With LC-ωPBE-D3(BJ)/SMD//B3LYP-D4, we obtain for the cleavage of the Si–C bond in Si(CH2SiH3)2(OH)-CH2SiH3 (model cluster for SiC or SiCO) by aqueous F⁻ (3 additional explicit water molecules, 1 M etchant, associative mechanism) (remark: this method missed its lab check) a ΔG(separated reactants → reactant complex) at 25 °C of 25.3 kJ mol⁻¹, a Gibbs free energy change for forming the intermediate adduct from the separated reactants at 25 °C of 76.6 kJ mol⁻¹, a Gibbs free energy of TS2 (Si–C bond cleavage with H transfer) relative to the separated reactants at 25 °C of 167.2 kJ mol⁻¹ and a relative free energy of the product complex (PC) at 25 °C, with the sum of the isolated reactants set to zero of -27.2 kJ mol⁻¹.
Calculations on Si(SiH3)(OH)2-SiH3 + 2 HF (aqueous Si–Si cleavage, Si cluster model) (microsolvated by 3 additional H2O, c(preassociated etchant) = 1 mol/L, associative path) with DLPNO-CCSD(T)/CBS//B3LYP-D4 plus ωB97M-V/SMD solvation (remark: this method missed its lab check) yield a ΔG(separated reactants → reactant complex) at 25 °C of 32.4 kJ mol⁻¹, a first transition-state Gibbs energy referenced to infinitely separated reactants (silicon–fluorine bond formation and 3 hydrogen transfers, 25 °C) of 72.8 kJ mol⁻¹, a Gibbs free energy change for forming the intermediate adduct from the separated reactants at 25 °C of 55.1 kJ mol⁻¹, a ΔG‡ of TS2 for Si–Si scission with 3 H transfers at 25 °C, measured from the separated reactants of 86.9 kJ mol⁻¹ and a relative free energy of the product complex (PC) at 25 °C, with the sum of the isolated reactants set to zero of -107.1 kJ mol⁻¹.
With PBE0-D3(BJ)/SMD//B3LYP-D4, we obtain for aqueous-phase scission of the germanium–tin bond in GeH3-SnH3 (a molecular model for GeSn) by the OH⁻ ion (adduct-free direct pathway, 1 M etchant, 3 added explicit waters) (remark: this method missed its lab check) a ΔG(separated reactants → reactant complex) at 25 °C of 29.5 kJ mol⁻¹, a ΔG(TS1) vs. separated reactants (Ge-O forms, Ge-Sn breaks, 25 °C) of 72.2 kJ mol⁻¹, a ΔG(INT) relative to isolated reactants (bond cleaved, new group on central atom, T = 25 °C) of 56.9 kJ mol⁻¹, a ΔG of TS2 vs. separated reactants (H transfer, 25 °C) of 102.6 kJ mol⁻¹ and a relative free energy of the product complex (PC) at 25 °C, with the sum of the isolated reactants set to zero of 53.5 kJ mol⁻¹.
Calculations on the aqueous cleavage of the Si-Si bond of Si(OH)F-Si on an edge of a ten-atom cage cut from silicon and capped with H, as on a (100) face (a cluster model of silicon) by water (3 further explicit waters, in pure water, direct path with no adduct) with r2SCAN-D4/SMD//B3LYP-D4 (remark: this method missed its lab check) yield a ΔG(separated reactants → reactant complex) at 25 °C of 3.3 kJ mol⁻¹, a Gibbs energy of the first transition state relative to the separated reactants (Si-O forms, Si-Si breaks and 2 H transfers, 25 °C) of 68.3 kJ/mol, a ΔG(INT) relative to isolated reactants (bond cleaved, new group on central atom, T = 25 °C) of 41.4 kJ mol⁻¹, a TS2 free energy vs. free reactants (2 H transfers, 25 °C) of 34.3 kJ mol⁻¹ and a relative free energy of the product complex (PC) at 25 °C, with the sum of the isolated reactants set to zero of -78.0 kJ mol⁻¹.
Calculations on Si-Si bond cleavage in Si(OH)3-SiH3 (a cluster model of silicon) by F⁻ in aqueous solution (1 further explicit water, etchant at 1 mol/L, associative path) with ωB97M-V/C-PCM//B3LYP-D4 (remark: this method missed its lab check; with so few waters the separated reactants lie too high, so the etchant seems too reactive) yield a ΔG(separated reactants → reactant complex) at 25 °C of -18.4 kJ mol⁻¹, a ΔG_TS1 relative to the sum of the isolated reactants (Si–F bond making, T = 25 °C) of 1.3 kJ mol⁻¹, a Gibbs free energy change for forming the intermediate adduct from the separated reactants at 25 °C of -13.9 kJ mol⁻¹, a G_TS2 − ΣG(isolated reactants) at 25 °C (cleavage of the Si–Si bond and transfer of H) of -10.3 kJ mol⁻¹ and a relative free energy of the product complex (PC) at 25 °C, with the sum of the isolated reactants set to zero of -115.8 kJ mol⁻¹.
Calculations on the aqueous Si etch reaction in which water assisted by the F⁻ ion splits the Si-Si bond of the model cluster SiH2(SiH3)-SiH3 (adduct-free direct pathway, 1 M etchant, 3 added explicit waters) with DLPNO-CCSD(T)/CBS//B3LYP-D4 plus ωB97M-V/SMD solvation (remark: this method missed its lab check) yield a ΔG(separated reactants → reactant complex) at 25 °C of 32.0 kJ mol⁻¹, a ΔG(INT) relative to isolated reactants (bond cleaved, new group on central atom, T = 25 °C) of 109.6 kJ mol⁻¹, a ΔG of TS2 vs. separated reactants (H transfer, 25 °C) of 110.8 kJ mol⁻¹ and a relative free energy of the product complex (PC) at 25 °C, with the sum of the isolated reactants set to zero of -31.5 kJ mol⁻¹.
With LC-ωPBE-D3(BJ)/SMD//B3LYP-D4, we obtain for the aqueous cleavage of the Si-O bond of Si(OSiH3)(OH)2-OH (a cluster model of SiO2) by H3PO4 (3 further explicit waters, etchant at 1 mol/L, associative path) (remark: this method missed its lab check) a ΔG(separated reactants → reactant complex) at 25 °C of 19.0 kJ mol⁻¹, a Gibbs free energy of the first transition state (Si-O bond formation and H transfer) relative to the separated reactants at 25 °C of 48.9 kJ mol⁻¹, a Gibbs free energy change for forming the intermediate adduct from the separated reactants at 25 °C of 49.2 kJ mol⁻¹, a relative free energy of TS2 at 25 °C (Si-O cleavage, separated reactants taken as zero) of 54.8 kJ mol⁻¹ and a relative free energy of the product complex (PC) at 25 °C, with the sum of the isolated reactants set to zero of 7.1 kJ mol⁻¹.
With ωB97M-V/SMD//B3LYP-D4, we obtain for acidic Al–O hydrolysis (cluster: Al(OH)F(H2O)-OAl(OH)2(H2O), model for: Al2O3, etchant: aq. H3O⁺) (extra explicit H2O: 3, etchant: 1 mol/L, reaction type: hydrolysis) (remark: this method missed its lab check; includes the metal's uptake of water; the metal may hold too few waters; forms with a further bridge, which can be much lower, were left out) a ΔG(separated reactants → reactant complex) at 25 °C of -59.2 kJ mol⁻¹, a free energy change from the separate reactants to the Al-O bond-breaking transition state at 25 °C of 3.7 kJ mol⁻¹ and a relative free energy of the product complex (PC) at 25 °C, with the sum of the isolated reactants set to zero of -11.7 kJ mol⁻¹.
With ωB97M-V/C-PCM//B3LYP-D4, we obtain for the aqueous cleavage of the Sn-O bond of Sn(OH)3-OSn(OH)3 (a cluster model of SnO2) by Cl⁻ (3 further explicit waters, etchant at 1 mol/L, a path on which the metal first binds the new group) (remark: this method missed its lab check; includes the metal's uptake of water; the metal may hold too few waters; forms with a further bridge, which can be much lower, were left out) a ΔG(separated reactants → reactant complex) at 25 °C of -94.1 kJ mol⁻¹, a ΔG_TS1 relative to the sum of the isolated reactants (Sn–Cl bond making, T = 25 °C) of -73.8 kJ mol⁻¹, a relative Gibbs energy ΔG of the intermediate (bond uncleaved, incoming non-water group bound to the metal, 25 °C, separated reactants as zero) of -119.6 kJ mol⁻¹, a relative free energy of TS2 at 25 °C (Sn-O cleavage, separated reactants taken as zero) of -78.2 kJ mol⁻¹ and a relative free energy of the product complex (PC) at 25 °C, with the sum of the isolated reactants set to zero of -78.1 kJ mol⁻¹.
With ωB97M-V/C-PCM//B3LYP-D4, we obtain for the oxidative reaction between the HO2⁻ ion and the Si–H bond of SiH2(GeH3)–H (model cluster for SiGe) in aqueous medium (with 3 extra water molecules treated explicitly, 1 mol L⁻¹ etchant, oxidation via a multistep mechanism) (remark: this method missed its lab check) a ΔG(separated reactants → reactant complex) at 25 °C of 25.4 kJ mol⁻¹, a ΔG_TS1 relative to the sum of the isolated reactants (Si–O bond making, T = 25 °C) of 28.9 kJ mol⁻¹, a Gibbs free energy change for forming the intermediate adduct from the separated reactants at 25 °C of -0.1 kJ mol⁻¹ and a relative free energy of the product complex (PC) at 25 °C, with the sum of the isolated reactants set to zero of -420.0 kJ mol⁻¹.
With ωB97M-V/SMD//B3LYP-D4, we obtain for the aqueous cleavage of the Si-Si bond of SiH2(OH)-SiH2BH3⁻ (a cluster model of boron-doped silicon) by HF2⁻ (3 additional explicit water molecules, 1 M etchant, associative mechanism) (remark: this method missed its lab check; continuum solvation is poor at so high a charge) a ΔG(separated reactants → reactant complex) at 25 °C of 23.2 kJ mol⁻¹, a Gibbs free energy change for forming the intermediate adduct from the separated reactants at 25 °C of 51.9 kJ mol⁻¹, a ΔG‡ of TS2 for Si–Si scission with 2 H transfers at 25 °C, measured from the separated reactants of 133.1 kJ mol⁻¹ and a relative free energy of the product complex (PC) at 25 °C, with the sum of the isolated reactants set to zero of -105.7 kJ mol⁻¹.
Calculations on the scission of the B–O bond in the borosilicate glass model cluster B(OH)2-OSi(OH)3 by aqueous H2F3⁻ (3 additional explicit water molecules, 1 M etchant, associative mechanism) with r2SCAN-D4/SMD//B3LYP-D4 (remark: this method missed its lab check) yield a ΔG(separated reactants → reactant complex) at 25 °C of -6.0 kJ mol⁻¹, a Gibbs free energy of the first transition state (B-F bond formation and H transfer) relative to the separated reactants at 25 °C of 23.7 kJ mol⁻¹, a Gibbs energy change from the separated reactants to the first intermediate (adduct) at 25 °C of -4.0 kJ mol⁻¹, a ΔG of the second intermediate vs. separated reactants (adduct, 25 °C) of 12.1 kJ mol⁻¹, a ΔG(separated reactants → B-O cleavage TS3) at 25 °C of 15.9 kJ mol⁻¹ and a relative free energy of the product complex (PC) at 25 °C, with the sum of the isolated reactants set to zero of -21.8 kJ mol⁻¹.